Simulation summary

r2SCAN+rVV10 run on freestanding HfO₂ membrane with (211) faces and 5 cation layers, derived from the antipolar orthorhombic Pbca polymorph, indexed on a 10.0 × 5.2 × 5.0 Å cell, with 3 HF taken up on each face per 89 Å² cell (remark: not checked against measurements) finished: cation interlayer distance d_1,2, counted from the surface and averaged over the two sides of the slab = 2.945 Å, cation interlayer distance d_2,3, counted from the surface and averaged over the two sides of the slab = 2.936 Å
r2SCAN+rVV10 run on a free-standing (11-20) film of 6 cation layers cut from α (corundum, R-3c) Al2O3, indexed on a 4.8 × 4.8 × 13.0 Å cell, with 1 × (O replaced by 2 Cl) on each face per 36 Å² cell (remark: not checked against measurements) finished: cation interlayer distance d_1,2, counted from the surface and averaged over the two sides of the slab = 2.498 Å, cation interlayer distance d_2,3, counted from the surface and averaged over the two sides of the slab = 2.379 Å, cation interlayer distance d_3,4, counted from the surface and averaged over the two sides of the slab = 2.375 Å
r2SCAN+rVV10 run on free-standing (1̄11) slab of monoclinic (P21/c) Hf₀.₅Zr₀.₅O₂ with 8 cation layers, Hf and Zr in alternate planes, with 4 × (O replaced by 2 F) on each face per 44 Å² cell (remark: not checked against measurements) finished: cation interlayer distance d_1,2, counted from the surface and averaged over the two sides of the slab = 3.305 Å, cation interlayer distance d_2,3, counted from the surface and averaged over the two sides of the slab = 3.150 Å, cation interlayer distance d_3,4, counted from the surface and averaged over the two sides of the slab = 3.151 Å, cation interlayer distance d_4,5, counted from the surface and averaged over the two sides of the slab = 3.148 Å
r2SCAN+rVV10 run on a free-standing (0001) film of 2 cation layers cut from wurtzite (P63mc) AlN, 2×2 cell, with 3 × (OH⁻ added on the positive face and H⁺ added on the negative face) per 33 Å² cell (remark: not checked against measurements; it may have no barrier to the lower form; only metastable) finished: interlayer spacing between cation layers 1 and 2 (numbered from the positively polarized surface) = 2.494 Å
r2SCAN+rVV10 run on unsupported (111) nanosheet comprising 5 cationic layers of c-ZrO₂ (Fm-3m), with 1 HF taken up on each face per 45 Å² cell (remark: not checked against measurements; the film left that phase as it relaxed, and what it became depends on the search) finished: cation interlayer distance d_1,2, counted from the surface and averaged over the two sides of the slab = 2.993 Å, cation interlayer distance d_2,3, counted from the surface and averaged over the two sides of the slab = 2.987 Å
r2SCAN+rVV10 run on free-standing rutile (P42/mnm) SnO₂(110) slab with 4 cation layers, 2×1 cell, with 2 NH3 taken up on each face per 43 Å² cell (remark: not checked against measurements) finished: cation interlayer distance d_1,2, counted from the surface and averaged over the two sides of the slab = 3.363 Å, cation interlayer distance d_2,3, counted from the surface and averaged over the two sides of the slab = 3.358 Å